Relaxed structures from a DFT study of B at the coincidence interface of Ru(0001) with β-Si3N4(0001)

They can include metastable forms and reference structures, such as a clean host or a free molecule. Learned potentials proposed many of the starting structures, and made any amorphous part.

A periodic cell (BN96Ru150Si72), relaxed in r2SCAN with the first 67 atoms held:
319
Lattice="13.5215 0 0 -6.7608 11.71 0 0 0 24.551" pbc="T T T"
Ru 2.24 0.791 0.638
Ru 4.955 5.45 0.638
Ru -3.128 5.488 0.618
Ru -0.438 5.472 0.638
Ru 6.314 7.772 0.618
Ru -3.189 10.163 0.618
Ru 4.944 0.763 0.735
Ru -0.457 0.888 0.662
Ru -1.814 3.144 0.735
Ru 6.22 3.066 0.662
Ru 9.002 3.11 0.68
Ru 7.588 5.405 0.707
Ru -1.715 7.775 0.707
Ru 0.995 7.759 0.662
Ru 3.627 7.806 0.735
Ru -0.434 10.147 0.68
Ru -5.877 10.243 0.707
Ru 4.95 10.166 0.68
Ru 7.614 0.785 0.839
Ru 10.392 0.82 0.839
Ru 3.578 3.05 0.823
Ru 0.849 3.183 0.823
Ru 2.329 5.48 0.823
Ru -4.508 7.808 0.788
Ru 2.273 10.108 0.839
N 11.282 1.07 21.818
N 2.063 1.39 21.819
N 6.953 1.432 21.818
N 4.525 4.998 21.819
N 0.169 5.326 21.819
N 8.827 5.316 21.804
N -2.257 8.893 21.804
N 2.044 9.211 21.818
N 6.948 9.215 21.804
Si 9.543 3.704 21.879
Si -1.563 5.524 21.944
Si 5.563 6.399 21.944
Si 5.194 9.401 21.879
Si -1.219 10.318 21.879
Si -4.003 11.5 21.944
N 4.497 0.027 22.009
Si 5.221 1.648 21.953
Si -1.186 2.462 21.953
N -2.228 3.9 22.009
Si 2.723 7.603 21.953
N 4.488 7.787 22.009
N 9.013 0.001 23.216
Si 10.805 0.17 23.215
Si 7.971 1.469 23.215
N 8.974 2.833 23.203
N 2.252 3.904 23.213
Si 8.375 6.158 23.232
N -4.508 7.808 23.184
Si -2.761 8.08 23.232
Si 7.904 9.185 23.232
Si 1.502 10.075 23.215
N -0.181 10.261 23.203
N 4.724 10.329 23.203
Si 1.597 2.174 23.281
Si 4.079 4.202 23.281
Si 1.082 5.337 23.281
N -0.166 2.264 23.372
N 4.882 2.631 23.372
N -2.109 6.414 23.38
N 6.606 6.427 23.38
N 2.041 6.818 23.372
N -4.501 10.583 23.38
Ru 10.347 3.925 2.736
Ru 4.993 8.606 2.733
Ru -1.798 10.904 2.736
Ru 0.924 1.544 2.777
Ru 3.6 1.51 2.8
Ru 6.296 1.574 2.785
Ru 11.741 1.582 2.784
Ru -0.488 3.945 2.804
Ru 2.261 3.909 2.817
Ru 4.976 3.932 2.775
Ru 7.659 3.894 2.761
Ru -1.82 6.24 2.841
Ru 9.02 6.208 2.757
Ru 0.884 6.25 2.776
Ru 3.666 6.27 2.804
Ru 6.322 6.278 2.842
Ru -3.111 8.61 2.755
Ru -0.425 8.591 2.76
Ru 2.266 8.571 2.784
Ru 7.631 8.616 2.755
Ru -4.48 10.921 2.841
Ru 6.307 10.951 2.766
Ru 9.003 1.587 2.863
Ru 0.903 10.907 2.861
Ru 3.642 10.943 2.86
Ru -0.439 0.789 4.923
Ru 2.262 0.784 4.92
Ru 4.977 0.776 4.93
Ru 7.662 0.785 4.93
Ru 10.385 0.802 4.938
Ru -1.803 3.129 4.934
Ru 0.9 3.127 4.913
Ru 3.634 3.123 4.915
Ru 6.326 3.129 4.917
Ru 9.029 3.152 4.921
Ru -3.153 5.461 4.92
Ru -0.441 5.481 4.903
Ru 2.268 5.492 4.918
Ru 4.976 5.472 4.906
Ru 7.68 5.465 4.904
Ru -4.495 7.814 4.91
Ru -1.789 7.824 4.899
Ru 0.916 7.816 4.921
Ru 3.624 7.825 4.931
Ru 6.318 7.828 4.928
Ru -0.457 10.148 4.919
Ru 2.274 10.144 4.929
Ru 4.988 10.144 4.921
Ru -5.86 10.157 4.904
Ru -3.129 10.154 4.91
Ru 2.279 3.924 7.029
Ru 9.04 6.276 7.049
Ru -3.149 8.602 7.041
Ru 7.695 8.595 7.045
Ru 0.924 1.588 7.079
Ru 3.637 1.593 7.067
Ru 6.347 1.599 7.079
Ru 9.048 1.577 7.089
Ru 11.76 1.566 7.083
Ru -0.429 3.914 7.073
Ru 4.986 3.92 7.072
Ru 7.695 3.914 7.067
Ru 10.395 3.901 7.069
Ru -1.783 6.272 7.075
Ru 0.925 6.261 7.078
Ru 3.611 6.257 7.085
Ru 6.342 6.255 7.079
Ru -0.431 8.609 7.06
Ru 2.257 8.593 7.085
Ru 4.968 8.6 7.067
Ru -4.49 10.932 7.074
Ru 0.921 10.949 7.079
Ru 3.628 10.939 7.082
Ru 6.325 10.936 7.077
Ru -1.776 10.951 7.068
Ru 2.293 0.814 9.137
Ru -3.144 5.482 9.149
Ru -1.807 7.886 9.148
Ru -0.383 0.75 9.223
Ru 5.01 0.848 9.175
Ru 7.71 0.806 9.211
Ru 10.421 0.781 9.212
Ru -1.707 3.091 9.211
Ru 9.047 3.124 9.213
Ru 0.928 3.164 9.187
Ru 3.66 3.16 9.204
Ru 6.362 3.175 9.241
Ru -0.411 5.476 9.156
Ru 2.252 5.504 9.244
Ru 4.967 5.469 9.153
Ru 7.75 5.465 9.155
Ru -4.477 7.825 9.235
Ru 0.889 7.817 9.238
Ru 3.571 7.796 9.207
Ru 6.351 7.83 9.15
Ru -3.135 10.149 9.152
Ru 7.633 10.111 9.168
Ru -0.418 10.17 9.201
Ru 2.265 10.16 9.208
Ru 4.978 10.164 9.193
Ru -1.822 6.309 11.11
Ru 6.38 6.267 11.113
Ru 3.701 1.657 11.218
Ru 2.301 3.915 11.222
Ru 10.537 3.923 11.216
Ru 4.929 8.482 11.214
Ru -4.514 10.926 11.17
Ru -1.831 11.047 11.214
Ru 11.767 1.429 11.291
Ru 9.107 1.512 11.269
Ru 6.476 1.641 11.273
Ru 1.101 1.668 11.259
Ru 4.978 3.988 11.342
Ru 7.719 4.014 11.342
Ru 9.068 6.203 11.308
Ru -3.085 8.65 11.313
Ru -0.504 8.576 11.301
Ru 7.635 8.562 11.3
Ru 2.156 8.662 11.279
Ru 3.598 10.947 11.251
Ru 0.971 10.986 11.258
Ru -0.305 3.913 11.392
Ru 0.85 6.234 11.354
Ru 3.573 6.18 11.362
Ru 6.389 10.784 11.572
B 0.87 0.233 12.661
N 4.482 5.004 13.222
N 0.134 5.277 13.216
N 8.631 5.27 13.208
N 6.977 9.309 13.237
N 11.248 1.248 13.33
N 6.815 1.407 13.314
Si 5.11 1.585 13.297
Si -1.273 2.647 13.341
Si 9.351 3.71 13.3
Si -1.598 5.604 13.278
Si 5.603 6.361 13.275
Si 2.831 7.528 13.325
N -2.207 8.799 13.26
N 2.141 9.097 13.332
Si 5.248 9.518 13.345
Si -1.134 10.138 13.299
N 1.728 1.101 13.444
N 11.101 4.005 13.361
N 4.604 7.862 13.354
Si -3.937 11.32 13.351
N -2.214 11.587 13.356
N 2.21 3.827 14.511
Si 10.741 0.26 14.633
Si 7.902 1.385 14.625
Si 3.952 4.085 14.613
Si 1.176 5.263 14.614
Si 8.246 6.177 14.631
N 8.987 7.769 14.585
Si 1.588 10.053 14.631
N 2.233 11.701 14.555
Si 1.447 2.257 14.723
N 4.631 2.466 14.719
N 8.913 2.827 14.71
N -2.053 6.395 14.749
N 6.526 6.363 14.74
N 2.252 6.661 14.723
Si -2.781 7.968 14.656
Si 7.979 9.2 14.662
N -0.167 10.213 14.713
N 4.717 10.361 14.737
N -0.261 2.551 14.761
N -4.447 10.543 14.802
N 11.236 1.053 16.128
N 1.976 1.391 16.146
N 6.952 1.416 16.111
Si 5.202 1.608 16.14
Si 9.465 3.707 16.12
N 11.223 3.901 16.131
N 4.477 4.92 16.09
N 0.208 5.321 16.099
N 8.75 5.317 16.087
Si -1.555 5.506 16.147
Si 5.51 6.362 16.139
Si 2.723 7.593 16.139
N 4.479 7.8 16.112
N -2.256 8.83 16.107
N 2.024 9.212 16.117
N 6.964 9.237 16.105
Si 5.2 9.424 16.136
Si -1.215 10.257 16.12
N -2.26 11.697 16.12
Si -1.264 2.481 16.175
Si -4.011 11.496 16.181
Si 10.75 0.184 17.549
Si 7.949 1.415 17.538
N 2.231 3.887 17.525
Si 3.99 4.078 17.539
Si 1.192 5.319 17.54
Si 8.276 6.182 17.525
N 8.999 7.796 17.522
Si -2.762 7.984 17.54
Si 7.958 9.221 17.543
Si 1.527 10.078 17.54
N 2.234 11.698 17.533
Si 1.51 2.274 17.573
N -0.247 2.457 17.596
N 4.722 2.471 17.579
N 8.974 2.858 17.557
N 6.512 6.349 17.571
N -2.028 6.375 17.585
N 2.223 6.753 17.583
N -0.233 10.253 17.556
N 4.728 10.284 17.568
N -4.532 10.658 17.608
N 11.271 1.031 18.987
N 2.002 1.413 19.003
N 6.968 1.444 18.983
Si 5.209 1.614 19.028
Si -1.227 2.472 19.041
Si 9.497 3.709 18.989
N 11.254 3.9 19.037
N 4.507 4.931 18.979
N 0.21 5.342 18.987
N 8.762 5.32 18.964
Si -1.55 5.513 19.027
Si 5.535 6.37 19.021
Si 2.736 7.607 19.025
N 4.494 7.796 19.029
N -2.249 8.837 18.973
N 2.002 9.216 18.982
N 6.97 9.243 18.978
Si 5.208 9.413 18.999
Si -1.223 10.279 18.992
Si -4.021 11.515 19.04
N -2.268 11.707 19.034
Si 10.768 0.177 20.415
Si 7.97 1.434 20.407
Si 1.532 2.287 20.429
N 9.01 2.864 20.422
N 2.247 3.902 20.443
Si 4.005 4.092 20.421
Si 1.203 5.33 20.419
Si 8.291 6.19 20.396
N 9.009 7.803 20.418
Si -2.758 7.99 20.403
Si 7.971 9.228 20.402
Si 1.522 10.089 20.408
N -0.236 10.278 20.418
N 4.725 10.271 20.424
N 2.246 11.707 20.44
N -0.223 2.462 20.474
N 4.73 2.484 20.471
N -2.035 6.379 20.469
N 6.534 6.369 20.462
N 2.234 6.76 20.472
N -4.518 10.659 20.477

A periodic cell (BN96Ru150Si72), relaxed in r2SCAN with the first 67 atoms held:
319
Lattice="13.5215 0 0 -6.7608 11.71 0 0 0 24.551" pbc="T T T"
Ru 2.24 0.791 0.638
Ru 4.955 5.45 0.638
Ru -3.128 5.488 0.618
Ru -0.438 5.472 0.638
Ru 6.314 7.772 0.618
Ru -3.189 10.163 0.618
Ru 4.944 0.763 0.735
Ru -0.457 0.888 0.662
Ru -1.814 3.144 0.735
Ru 6.22 3.066 0.662
Ru 9.002 3.11 0.68
Ru 7.588 5.405 0.707
Ru -1.715 7.775 0.707
Ru 0.995 7.759 0.662
Ru 3.627 7.806 0.735
Ru -0.434 10.147 0.68
Ru -5.877 10.243 0.707
Ru 4.95 10.166 0.68
Ru 7.614 0.785 0.839
Ru 10.392 0.82 0.839
Ru 3.578 3.05 0.823
Ru 0.849 3.183 0.823
Ru 2.329 5.48 0.823
Ru -4.508 7.808 0.788
Ru 2.273 10.108 0.839
N 11.282 1.07 21.818
N 2.063 1.39 21.819
N 6.953 1.432 21.818
N 4.525 4.998 21.819
N 0.169 5.326 21.819
N 8.827 5.316 21.804
N -2.257 8.893 21.804
N 2.044 9.211 21.818
N 6.948 9.215 21.804
Si 9.543 3.704 21.879
Si -1.563 5.524 21.944
Si 5.563 6.399 21.944
Si 5.194 9.401 21.879
Si -1.219 10.318 21.879
Si -4.003 11.5 21.944
N 4.497 0.027 22.009
Si 5.221 1.648 21.953
Si -1.186 2.462 21.953
N -2.228 3.9 22.009
Si 2.723 7.603 21.953
N 4.488 7.787 22.009
N 9.013 0.001 23.216
Si 10.805 0.17 23.215
Si 7.971 1.469 23.215
N 8.974 2.833 23.203
N 2.252 3.904 23.213
Si 8.375 6.158 23.232
N -4.508 7.808 23.184
Si -2.761 8.08 23.232
Si 7.904 9.185 23.232
Si 1.502 10.075 23.215
N -0.181 10.261 23.203
N 4.724 10.329 23.203
Si 1.597 2.174 23.281
Si 4.079 4.202 23.281
Si 1.082 5.337 23.281
N -0.166 2.264 23.372
N 4.882 2.631 23.372
N -2.109 6.414 23.38
N 6.606 6.427 23.38
N 2.041 6.818 23.372
N -4.501 10.583 23.38
Ru 10.341 3.92 2.734
Ru 4.986 8.601 2.735
Ru -1.804 10.899 2.735
Ru 0.915 1.54 2.78
Ru 3.597 1.506 2.803
Ru 6.29 1.569 2.787
Ru 11.737 1.575 2.787
Ru -0.493 3.937 2.808
Ru 2.255 3.904 2.817
Ru 4.968 3.924 2.779
Ru 7.651 3.889 2.761
Ru -1.825 6.235 2.839
Ru 0.879 6.245 2.777
Ru 9.012 6.202 2.756
Ru 3.659 6.264 2.807
Ru 6.314 6.269 2.842
Ru -3.116 8.607 2.757
Ru -0.431 8.587 2.76
Ru 2.259 8.566 2.785
Ru 7.626 8.611 2.757
Ru -4.487 10.914 2.842
Ru 6.301 10.947 2.761
Ru 8.995 1.582 2.861
Ru 0.895 10.901 2.861
Ru 3.635 10.938 2.86
Ru 2.253 0.77 4.907
Ru 4.962 0.769 4.933
Ru 7.647 0.777 4.93
Ru 10.367 0.789 4.929
Ru 13.069 0.776 4.933
Ru 0.888 3.114 4.917
Ru 3.622 3.111 4.924
Ru 6.31 3.12 4.923
Ru 9.011 3.141 4.922
Ru 11.705 3.121 4.934
Ru -0.454 5.471 4.904
Ru 2.257 5.481 4.924
Ru 4.965 5.462 4.91
Ru 7.666 5.455 4.906
Ru 10.356 5.455 4.917
Ru -1.8 7.812 4.901
Ru 0.904 7.805 4.923
Ru 3.611 7.814 4.932
Ru 6.305 7.815 4.922
Ru 9.014 7.804 4.905
Ru -3.143 10.143 4.918
Ru -0.471 10.138 4.921
Ru 2.263 10.133 4.929
Ru 4.973 10.13 4.921
Ru 7.653 10.145 4.907
Ru 2.265 3.907 7.005
Ru 10.359 3.895 7.038
Ru 9.024 6.259 7.048
Ru -3.168 8.58 7.048
Ru 7.678 8.572 7.05
Ru 6.305 10.91 7.041
Ru 11.728 1.536 7.068
Ru 0.913 1.555 7.077
Ru 3.617 1.575 7.082
Ru 6.314 1.581 7.087
Ru 9.021 1.557 7.08
Ru -0.435 3.902 7.071
Ru 4.956 3.896 7.089
Ru 7.672 3.896 7.066
Ru 0.913 6.249 7.079
Ru 3.592 6.237 7.09
Ru 6.32 6.237 7.081
Ru -1.801 6.256 7.073
Ru -0.452 8.592 7.059
Ru 2.239 8.575 7.086
Ru 4.944 8.584 7.072
Ru -4.51 10.919 7.081
Ru -1.794 10.941 7.066
Ru 0.897 10.929 7.077
Ru 3.606 10.92 7.082
Ru 11.713 3.116 9.144
Ru -0.418 5.47 9.149
Ru -3.151 10.125 9.149
Ru 10.363 0.748 9.217
Ru 13.083 0.671 9.224
Ru 2.271 0.779 9.158
Ru 4.968 0.849 9.208
Ru 7.663 0.788 9.203
Ru 0.98 3.146 9.184
Ru 9.031 3.106 9.211
Ru 6.33 3.154 9.243
Ru 4.945 5.447 9.161
Ru 7.73 5.452 9.152
Ru 10.358 5.45 9.151
Ru -4.5 7.8 9.237
Ru 0.868 7.805 9.241
Ru 3.546 7.773 9.206
Ru 6.326 7.804 9.15
Ru -1.825 7.855 9.153
Ru -0.447 10.15 9.197
Ru 2.236 10.134 9.197
Ru 4.954 10.147 9.216
Ru 7.615 10.093 9.161
Ru 3.627 3.14 9.264
Ru 2.227 5.47 9.275
B -0.407 2.318 10.471
Ru -1.825 6.264 11.11
Ru 6.37 6.255 11.115
Ru -4.508 10.843 11.126
Ru 10.483 3.913 11.247
Ru 4.905 8.462 11.219
Ru -1.86 11.029 11.216
Ru 0.926 10.965 11.248
Ru 9.023 1.494 11.253
Ru 6.433 1.63 11.279
Ru 2.281 3.911 11.278
Ru 7.698 3.987 11.318
Ru 9.05 6.181 11.309
Ru -3.105 8.631 11.32
Ru -0.536 8.571 11.312
Ru 7.604 8.575 11.313
Ru 2.135 8.65 11.281
Ru 3.519 10.886 11.263
Ru 11.639 1.339 11.424
Ru 3.61 1.653 11.358
Ru 4.976 3.985 11.358
Ru 3.559 6.16 11.377
Ru 0.848 6.262 11.363
Ru 6.389 10.824 11.367
Ru 1.07 1.411 11.477
Ru -0.307 4.04 11.521
N 4.515 5.038 13.225
N 8.655 5.313 13.232
N -2.164 8.779 13.239
N 6.999 9.383 13.227
N 2.141 1.394 13.278
N 6.829 1.395 13.323
Si 5.123 1.559 13.333
Si 9.36 3.753 13.322
N 0.146 5.349 13.254
Si -1.598 5.626 13.302
Si 5.633 6.396 13.284
Si 2.867 7.568 13.33
N 2.173 9.141 13.321
Si 5.286 9.55 13.317
Si -1.147 10.162 13.31
Si -4.028 11.448 13.293
N 11.307 1.256 13.41
Si -1.234 2.662 13.383
N 11.118 4.014 13.39
N 4.635 7.893 13.36
N -2.238 11.571 13.354
N 2.255 3.922 14.53
N 9.012 0.011 14.572
Si 7.918 1.401 14.633
Si 1.573 2.313 14.648
Si 3.994 4.127 14.62
Si 1.207 5.322 14.636
Si 8.273 6.224 14.648
N -4.517 7.824 14.588
Si 7.989 9.26 14.643
Si 1.6 10.076 14.631
Si 10.757 0.262 14.673
N 4.674 2.503 14.725
N 8.926 2.846 14.714
N 2.272 6.72 14.728
Si -2.766 7.992 14.655
N -0.156 10.228 14.71
N 4.742 10.376 14.722
N -0.171 2.544 14.755
N -2.058 6.414 14.766
N 6.552 6.397 14.752
N -4.509 10.655 14.754
N 4.518 0.013 16.112
N 11.269 1.066 16.148
N 2.024 1.442 16.116
N 6.971 1.431 16.119
Si 5.222 1.633 16.145
Si 9.495 3.723 16.123
N 11.263 3.904 16.124
N 4.511 4.949 16.101
N 8.78 5.341 16.095
N 0.227 5.358 16.108
Si 5.535 6.392 16.149
Si 2.746 7.627 16.149
N 4.501 7.826 16.119
N -2.251 8.861 16.102
N 2.042 9.24 16.119
N 6.982 9.26 16.096
Si 5.224 9.445 16.127
Si -1.202 10.284 16.121
Si -1.206 2.483 16.168
Si -1.537 5.522 16.154
Si -4.003 11.541 16.151
N 9.013 0.007 17.541
Si 7.967 1.432 17.542
N 2.252 3.913 17.528
Si 4.01 4.101 17.541
Si 1.211 5.341 17.546
Si 8.295 6.2 17.533
N -4.509 7.815 17.524
Si -2.752 8.003 17.536
Si 7.973 9.245 17.532
Si 1.542 10.099 17.543
Si 10.77 0.199 17.561
Si 1.539 2.297 17.554
N -0.218 2.469 17.6
N 4.74 2.492 17.584
N 8.994 2.874 17.557
N -2.018 6.391 17.587
N 6.532 6.37 17.582
N 2.24 6.776 17.584
N -0.22 10.269 17.557
N 4.742 10.298 17.565
N -4.519 10.686 17.583
N 4.504 0.008 19.03
N 11.286 1.041 18.996
N 2.019 1.428 18.991
N 6.979 1.456 18.983
Si 5.219 1.626 19.028
Si -1.21 2.482 19.039
Si 9.511 3.72 18.992
N -2.253 3.91 19.035
N 4.52 4.945 18.985
N 8.775 5.33 18.969
N 0.221 5.355 18.988
Si -1.539 5.525 19.028
Si 5.548 6.383 19.026
Si 2.748 7.62 19.03
N 4.506 7.808 19.034
N -2.241 8.849 18.973
N 2.013 9.229 18.984
N 6.983 9.259 18.97
Si 5.221 9.424 18.995
Si -1.214 10.291 18.992
Si -4.011 11.528 19.027
N 9.012 0.002 20.443
Si 10.774 0.181 20.415
Si 7.975 1.439 20.409
Si 1.539 2.29 20.424
N 9.017 2.869 20.42
N 2.253 3.908 20.444
Si 4.011 4.097 20.419
Si 1.209 5.334 20.421
Si 8.296 6.197 20.399
N -4.508 7.81 20.419
Si -2.754 7.995 20.399
Si 7.976 9.236 20.399
Si 1.527 10.096 20.41
N -0.232 10.284 20.421
N 4.731 10.275 20.423
N -0.215 2.467 20.477
N 4.735 2.489 20.472
N -2.031 6.385 20.47
N 6.54 6.376 20.468
N 2.24 6.765 20.471
N -4.512 10.668 20.468

A slab (BN96Ru150Si72), relaxed in r2SCAN with the first 67 atoms held:
319
Lattice="13.5215 0 0 -6.7608 11.71 0 0 0 35.77" pbc="T T F"
N 11.282 1.07 15.294
N 2.063 1.39 15.295
N 6.953 1.432 15.294
N 4.525 4.998 15.295
N 0.169 5.326 15.295
N 8.827 5.316 15.28
N -2.257 8.893 15.28
N 2.044 9.211 15.294
N 6.948 9.215 15.28
Si 5.221 1.648 15.429
Si -1.186 2.462 15.429
Si 9.543 3.704 15.356
Si -1.563 5.524 15.421
Si 5.563 6.399 15.421
Si 2.723 7.604 15.429
Si 5.194 9.401 15.356
Si -1.219 10.318 15.356
Si -4.003 11.5 15.421
N 4.496 0.027 15.486
N -2.228 3.9 15.486
N 4.488 7.787 15.486
N 9.013 0.001 16.692
Si 10.805 0.17 16.692
Si 7.971 1.469 16.692
N 8.974 2.833 16.679
N 2.252 3.904 16.69
Si 8.375 6.158 16.708
N -4.508 7.808 16.66
Si -2.761 8.08 16.708
Si 7.904 9.185 16.708
Si 1.502 10.075 16.692
N -0.181 10.261 16.679
N 4.724 10.329 16.679
Si 1.597 2.174 16.758
N -0.166 2.264 16.848
N 4.882 2.631 16.848
Si 4.079 4.202 16.758
Si 1.082 5.337 16.758
N 2.041 6.818 16.848
N -2.109 6.414 16.856
N 6.606 6.427 16.856
N -4.501 10.583 16.856
Ru -3.128 5.488 18.645
Ru 6.313 7.772 18.645
Ru -3.189 10.163 18.645
Ru 2.24 0.791 18.666
Ru -0.457 0.888 18.69
Ru 6.22 3.066 18.69
Ru 9.002 3.11 18.708
Ru 4.955 5.45 18.666
Ru 7.588 5.405 18.734
Ru -0.438 5.472 18.666
Ru -1.716 7.775 18.734
Ru 0.995 7.76 18.69
Ru -0.434 10.147 18.708
Ru -5.877 10.243 18.734
Ru 4.95 10.166 18.708
Ru 4.944 0.763 18.763
Ru 3.578 3.05 18.85
Ru -1.814 3.144 18.763
Ru 0.849 3.183 18.85
Ru 2.329 5.48 18.85
Ru -4.508 7.808 18.815
Ru 3.627 7.806 18.763
Ru 7.614 0.785 18.866
Ru 10.392 0.82 18.866
Ru 2.272 10.108 18.866
N 4.504 0.002 6.499
N -2.253 3.906 6.499
N 4.506 7.806 6.499
N 11.256 1.064 6.699
N 2.05 1.436 6.705
N 6.972 1.412 6.699
N 4.492 4.963 6.705
N 0.216 5.314 6.705
N 8.81 5.338 6.693
N -2.268 8.867 6.693
N 2.051 9.238 6.699
N 6.976 9.219 6.693
Si 2.809 0.046 6.944
Si 5.39 1.449 6.945
Si 12.079 2.415 6.945
Si 9.57 3.949 6.933
Si -1.367 5.352 6.944
Si 5.316 6.315 6.944
Si 2.81 7.849 6.945
Si 5.393 9.256 6.933
Si -1.444 10.219 6.933
Si 10.762 0.187 8.048
Si 7.978 1.423 8.048
Si 8.298 6.202 8.045
Si -2.76 7.992 8.045
Si 7.98 9.23 8.045
Si 1.539 10.103 8.049
N 9.013 0.001 8.077
Si 1.538 2.298 8.057
N 9.059 2.851 8.139
N 2.252 3.905 8.086
Si 4.001 4.089 8.057
Si 1.219 5.326 8.057
N -4.508 7.808 8.07
N 4.697 10.246 8.139
N -0.239 10.326 8.139
N 4.696 2.439 8.154
N -0.238 2.521 8.154
N -2.063 6.343 8.15
N 6.522 6.423 8.15
N 2.3 6.753 8.154
N -4.462 10.658 8.15
N 4.505 0.001 9.552
N 11.294 1.003 9.568
N 1.978 1.429 9.575
N 7.005 1.476 9.568
Si 5.248 1.623 9.623
Si -1.221 2.451 9.623
Si 9.491 3.737 9.606
N -2.255 3.905 9.552
N 4.533 4.905 9.575
N 8.739 5.332 9.562
N 0.246 5.38 9.575
Si -1.512 5.526 9.62
Si 5.539 6.354 9.62
Si 2.731 7.639 9.623
N 4.507 7.807 9.552
N -2.228 8.808 9.562
N 1.98 9.235 9.568
N 7.007 9.283 9.562
Si 5.249 9.43 9.606
Si -1.222 10.257 9.606
Si -4.031 11.544 9.62
N 9.013 0.001 11.018
Si 10.769 0.186 11.004
Si 7.976 1.429 11.005
Si 1.534 2.293 11.013
N -0.229 2.47 11.049
N 4.736 2.473 11.049
N 9.012 2.868 11.026
N 2.252 3.905 11.024
Si 4.007 4.088 11.013
Si 1.216 5.333 11.013
Si 8.294 6.198 10.998
N -2.024 6.376 11.046
N 6.531 6.372 11.046
N 2.251 6.771 11.049
N -4.508 7.808 11.004
Si -2.754 7.99 10.998
Si 7.979 9.236 10.998
Si 1.534 10.099 11.005
N -0.229 10.277 11.026
N 4.736 10.279 11.026
N -4.511 10.675 11.046
N 11.289 1.031 12.45
N 6.984 1.457 12.45
N 8.771 5.327 12.44
N -2.239 8.838 12.44
N 2.007 9.225 12.45
N 6.986 9.258 12.44
N 4.503 0.003 12.497
N 2.009 1.422 12.458
Si 5.223 1.619 12.5
Si -1.212 2.475 12.5
Si 9.512 3.72 12.467
N -2.252 3.906 12.497
N 4.524 4.935 12.458
N 0.224 5.357 12.458
Si -1.535 5.52 12.496
Si 5.546 6.377 12.496
Si 2.747 7.62 12.5
N 4.506 7.804 12.497
Si 5.224 9.419 12.467
Si -1.218 10.284 12.467
Si -4.014 11.527 12.496
N 9.013 0.001 13.916
Si 10.776 0.182 13.882
Si 7.975 1.437 13.882
Si 1.538 2.287 13.895
N -0.219 2.464 13.943
N 4.735 2.485 13.943
N 9.019 2.868 13.894
N 2.252 3.905 13.923
Si 4.011 4.094 13.895
Si 1.209 5.333 13.895
Si 8.296 6.196 13.872
N -2.031 6.381 13.939
N 6.539 6.376 13.939
N 2.241 6.765 13.943
N -4.508 7.808 13.895
Si -2.754 7.993 13.872
Si 7.975 9.235 13.872
Si 1.528 10.094 13.882
N -0.233 10.283 13.894
N 4.732 10.273 13.893
N -4.511 10.667 13.939
Ru 0.913 1.542 20.807
Ru 3.59 1.504 20.829
Ru 6.285 1.568 20.814
Ru 11.733 1.579 20.815
Ru -0.497 3.948 20.83
Ru 4.967 3.929 20.806
Ru 7.648 3.891 20.795
Ru 10.34 3.924 20.77
Ru 0.872 6.245 20.805
Ru 9.007 6.205 20.789
Ru 3.659 6.264 20.828
Ru -3.121 8.607 20.797
Ru -0.435 8.587 20.8
Ru 2.257 8.566 20.818
Ru 4.983 8.603 20.769
Ru 7.627 8.613 20.791
Ru -1.807 10.899 20.767
Ru 6.303 10.948 20.793
Ru 8.99 1.584 20.887
Ru 2.251 3.905 20.853
Ru -1.83 6.24 20.877
Ru 6.311 6.275 20.87
Ru -4.49 10.915 20.87
Ru 0.892 10.9 20.889
Ru 3.633 10.94 20.889
Ru 2.245 0.78 22.944
Ru 0.88 3.125 22.947
Ru 3.615 3.117 22.947
Ru 2.255 5.49 22.946
Ru 4.962 5.473 22.942
Ru 7.661 5.468 22.938
Ru -1.804 7.819 22.941
Ru 6.31 7.832 22.946
Ru 7.654 10.156 22.94
Ru 4.959 0.772 22.964
Ru 7.644 0.783 22.957
Ru 10.367 0.803 22.958
Ru 13.063 0.791 22.954
Ru 6.304 3.124 22.952
Ru 11.699 3.134 22.964
Ru 9.01 3.151 22.952
Ru -0.459 5.48 22.951
Ru 10.347 5.467 22.954
Ru -4.511 7.816 22.966
Ru 0.903 7.816 22.959
Ru 3.614 7.827 22.964
Ru -3.147 10.146 22.952
Ru -0.472 10.144 22.962
Ru 2.263 10.148 22.957
Ru 4.974 10.148 22.955
Ru 0.898 1.571 25.108
Ru 3.598 1.57 25.105
Ru 6.303 1.573 25.111
Ru 9.01 1.57 25.111
Ru 11.718 1.569 25.116
Ru -0.454 3.915 25.111
Ru 2.249 3.911 25.084
Ru 4.951 3.913 25.105
Ru 7.655 3.913 25.104
Ru 10.358 3.916 25.113
Ru 3.603 6.25 25.106
Ru -1.81 6.253 25.126
Ru 0.895 6.25 25.099
Ru 6.307 6.255 25.112
Ru 9.009 6.252 25.09
Ru -3.157 8.594 25.114
Ru -0.457 8.592 25.12
Ru 2.246 8.589 25.117
Ru 4.958 8.598 25.111
Ru 7.66 8.597 25.106
Ru -4.509 10.932 25.119
Ru -1.809 10.931 25.1
Ru 0.897 10.934 25.117
Ru 3.602 10.938 25.116
Ru 6.308 10.938 25.11
Ru -0.451 0.79 27.249
Ru 2.247 0.792 27.233
Ru 4.951 0.791 27.248
Ru 7.659 0.791 27.237
Ru 10.358 0.79 27.242
Ru -1.809 3.133 27.248
Ru 0.896 3.129 27.238
Ru 3.601 3.132 27.238
Ru 6.302 3.134 27.245
Ru 9.006 3.13 27.237
Ru -0.449 5.472 27.237
Ru 2.25 5.471 27.239
Ru 4.952 5.471 27.234
Ru 7.657 5.473 27.241
Ru 10.353 5.475 27.243
Ru -1.81 7.813 27.246
Ru 3.604 7.814 27.248
Ru 6.306 7.816 27.24
Ru -3.156 10.162 27.245
Ru -0.461 10.163 27.244
Ru 2.248 10.155 27.24
Ru 4.954 10.156 27.244
Ru 7.658 10.153 27.238
Ru 0.899 7.806 27.252
Ru 9.006 7.809 27.257
Ru 0.895 1.574 29.29
Ru 3.601 1.568 29.286
Ru 6.304 1.57 29.286
Ru 9.008 1.57 29.289
Ru 11.715 1.565 29.286
Ru -0.452 3.903 29.291
Ru 2.248 3.911 29.278
Ru 4.948 3.911 29.286
Ru 7.659 3.912 29.284
Ru 10.353 3.906 29.291
Ru 0.942 6.231 29.288
Ru 8.965 6.232 29.291
Ru 3.597 6.254 29.287
Ru 6.306 6.253 29.292
Ru -0.372 8.649 29.344
Ru 2.254 8.59 29.292
Ru 4.955 8.598 29.29
Ru 7.649 8.592 29.294
Ru -3.248 8.652 29.348
Ru -4.517 10.947 29.298
Ru 0.9 10.945 29.292
Ru 3.6 10.94 29.288
Ru 6.304 10.937 29.286
Ru -1.81 10.987 29.289
Ru -1.806 6.145 29.353
B -1.812 7.806 30.465
